Simulation summary

Formula  Symmetry  Method  Result
orthorhombic Bi3IrO7  Cmcm  DFT (r2SCAN)  mean interband contribution to Im ε between 800 and 2500 nm 8.1; average 700–1350 nm optical absorption per particle volume for a small spherical nanoparticle in water 16.4 μm² per μm³; average 400–700 nm optical absorption per particle volume for a small spherical nanoparticle in water 6.5 μm² per μm³
triclinic Be2Zn7As6  P-1  hybrid DFT (HSE06)  calculated minimum direct band gap 1.29 eV